{"formula": "MnCo₄ZnGe₂", "sg": "P4/mmm", "xc": "r2SCAN", "crystal density [g/cm^3]": 9.03, "energy above the convex hull of competing phases [meV/atom]": 40, "cohesive energy E_c [eV per atom]": 4.04, "DOS at the Fermi level [per eV per atom]": 0.43}